| Crystal | System | Functional | Remark | Infrared intensity (per cell, field normal to the surface) [km/mol] |
|---|---|---|---|---|
| amorphous SiO2 with 4.1 OH per nm² | band of the O-H stretch of hydrogen-bonded OH bonded to Si (the 2nd highest in wavenumber of 3 such; one mode per cell) at the reacting site before the step O-H* + O-SiMe2(NMe2)* → (O)2SiMe2* + HNMe2 (earlier: SiMe2(NMe2)2 binds at O-H and loses NMe2 as HNMe2), 1.5 nm² cell | rev-vdW-DF2 | not checked against measurements; one small patch, and a learned potential made the glass | 0.6 |